First-principles data

- α-quartz SiO2, Ge–Li complex (Ge_Si–Li_i), charge 0, spin 1/2, about C1 symmetry, nucleus: O with 1 Si at 1.60 Å and 1 Ge at 1.78 Å, 1.78 Å from the atom with the most spin: HSE (remark: this charge is never the stable one) isotropic hyperfine interaction with the oxygen-17 nucleus -69.7 MHz, ¹⁷O dipolar hyperfine coupling T (A∥ = a_iso + 2T) -11.4 MHz, oxygen-17 quadrupole coupling constant (QCC) -5.75 MHz, asymmetry parameter η 0.44, Voronoi atomic spin population ρ 0.068 electrons, s-orbital spin population in the atom's PAW sphere 0.008 electrons
- tetragonal SrTiO3 [I4/mcm], Os on Ti's site, charge +2, spin 1, about C1 symmetry, nucleus: O with 1 Os at 1.88 Å, 1 Ti at 2.12 Å and 2 Sr at 2.71 to 2.79 Å, 1.88 Å from the atom with the most spin, mean of 2 alike: PBEsol on HSE06 geometries (remark: some of the distortion may be the host's own) isotropic hyperfine interaction with the oxygen-17 nucleus -0.54 MHz, ¹⁷O dipolar hyperfine coupling T (A∥ = a_iso + 2T) -7.78 MHz, Voronoi atomic spin population ρ 0.098 electrons
- ordered Hf0.5Zr0.5O2 [Pc, no. 7], Ga–vacancy complex (GaHf–VO), polar orthorhombic phase, Hf and Zr in alternate (001) planes, charge -2, spin 1/2, on the O site with 2 Hf and 1 Zr at a mean 2.11 Å, about C1 symmetry, nucleus: O with 1 Hf at 2.02 Å, 1 Ga at 2.04 Å and 1 Zr at 2.15 Å, 4.19 Å from the atom with the most spin: PBEsol on HSE06 geometries isotropic hyperfine interaction with the oxygen-17 nucleus -14.7 MHz, ¹⁷O dipolar hyperfine coupling T (A∥ = a_iso + 2T) -1.74 MHz, oxygen-17 quadrupole coupling constant (QCC) -2.26 MHz, Voronoi atomic spin population ρ 0.017 electrons
- HfO2 [Pca21], Lu on Hf's site, charge +1, spin 1, about C1 symmetry, nucleus: O with 3 Hf at 2.07 to 2.17 Å, 2.73 Å from the atom with the most spin: DD-PBE0 on HSE06 geometries (remark: a lower, rearranged state exists; the electron may be partly the host's own) isotropic hyperfine interaction with the oxygen-17 nucleus -3.29 MHz, ¹⁷O dipolar hyperfine coupling T (A∥ = a_iso + 2T) -4.21 MHz, oxygen-17 quadrupole coupling constant (QCC) 0.90 MHz, Voronoi atomic spin population ρ 0.048 electrons
- sapphire (Al2O3), Cl–Zr complex (ClO–ZrAl), charge +1, spin 1/2, about C1 symmetry, nucleus: O with 3 Al at 1.80 to 1.96 Å and 1 Zr at 2.02 Å, 2.02 Å from the atom with the most spin: PBEsol on HSE06 geometries isotropic hyperfine interaction with the oxygen-17 nucleus 1.89 MHz, ¹⁷O dipolar hyperfine coupling T (A∥ = a_iso + 2T) -6.15 MHz, oxygen-17 quadrupole coupling constant (QCC) 2.15 MHz, Voronoi atomic spin population ρ 0.062 electrons
- monoclinic ZrO2 [P2_1/c, no. 14], Co-for-Zr substitution (CoZr), charge -1, spin 2, about C1 symmetry, nucleus: O with 3 Zr at 2.11 to 2.21 Å and 1 Co at 2.33 Å, 2.33 Å from the atom with the most spin: DD-PBE0 on HSE06 geometries isotropic hyperfine interaction with the oxygen-17 nucleus -7.36 MHz, ¹⁷O dipolar hyperfine coupling T (A∥ = a_iso + 2T) -2.35 MHz, oxygen-17 quadrupole coupling constant (QCC) -1.29 MHz, Voronoi atomic spin population ρ 0.043 electrons
- hexagonal La2O3, Cr-for-La substitution (CrLa), charge +1, spin 1, about C3v symmetry, nucleus: O with 1 Cr at 1.82 Å and 3 La at 2.40 to 2.41 Å, 1.82 Å from the atom with the most spin: r²SCAN on HSE06 geometries (remark: in a test radical the isotropic part was over 25% off the all-electron value) isotropic hyperfine interaction with the oxygen-17 nucleus -3.31 MHz, ¹⁷O dipolar hyperfine coupling T (A∥ = a_iso + 2T) 3.88 MHz
- rutile SnO2 [P4_2/mnm, no. 136], Os-for-Sn substitution (OsSn), charge +1, spin 3/2, about D2h symmetry, nucleus: O with 1 Os at 1.98 Å and 2 Sn at 2.12 Å, 1.98 Å from the atom with the most spin, mean of 2 alike: HSE isotropic hyperfine interaction with the oxygen-17 nucleus -1.28 MHz, ¹⁷O dipolar hyperfine coupling T (A∥ = a_iso + 2T) -3.81 MHz, oxygen-17 quadrupole coupling constant (QCC) 6.41 MHz, asymmetry parameter η 0.53, Voronoi atomic spin population ρ 0.107 electrons, s-orbital spin population in the atom's PAW sphere 0.001 electrons
- beta-Ga2O3, Ca–Zr complex (CaGa–ZrGa), charge +1, spin 1/2, on the Ga site with 6 O at a mean 2.00 Å and the Ga site with 6 O at a mean 2.00 Å, about C1 symmetry, nucleus: O with 3 Ga at 1.84 to 1.97 Å, 2.77 Å from the atom with the most spin: DD-PBE0 on HSE06 geometries isotropic hyperfine interaction with the oxygen-17 nucleus -13.9 MHz, ¹⁷O dipolar hyperfine coupling T (A∥ = a_iso + 2T) -10.8 MHz, oxygen-17 quadrupole coupling constant (QCC) 4.27 MHz, Voronoi atomic spin population ρ 0.059 electrons
- zircon-type HfSiO4, Si–Si complex (SiHf–SiHf), charge +1, spin 1/2, about C1 symmetry, nucleus: O with 1 Si at 1.70 Å and 1 Hf at 2.35 Å, with the most spin: HSE isotropic hyperfine interaction with the oxygen-17 nucleus -41.0 MHz, ¹⁷O dipolar hyperfine coupling T (A∥ = a_iso + 2T) -131 MHz, oxygen-17 quadrupole coupling constant (QCC) -14.8 MHz, asymmetry parameter η 0.35, Voronoi atomic spin population ρ 0.886 electrons, s-orbital spin population in the atom's PAW sphere 0.012 electrons
- wurtzite ZnO, Ga–N complex (GaZn–NO), charge +1, spin 1/2, about Cs symmetry, nucleus: O with 1 Ga at 1.88 Å and 3 Zn at 2.02 to 2.04 Å, 3.03 Å from the atom with the most spin: DD-PBE0 on HSE06 geometries isotropic hyperfine interaction with the oxygen-17 nucleus -1.79 MHz, ¹⁷O dipolar hyperfine coupling T (A∥ = a_iso + 2T) -2.78 MHz, oxygen-17 quadrupole coupling constant (QCC) -1.97 MHz, Voronoi atomic spin population ρ 0.014 electrons
- BN [F-43m], O on N's site next to Si on B's site, charge +1, spin 1/2, about Cs symmetry, nucleus: O with 2 B at 1.51 Å and 1 Si at 1.66 Å, part of the defect, 2.09 Å from the atom with the most spin: PBEsol on HSE06 geometries (remark: this charge is never the stable one) isotropic hyperfine interaction with the oxygen-17 nucleus -248 MHz, ¹⁷O dipolar hyperfine coupling T (A∥ = a_iso + 2T) -14.5 MHz, oxygen-17 quadrupole coupling constant (QCC) 5.49 MHz, Voronoi atomic spin population ρ 0.111 electrons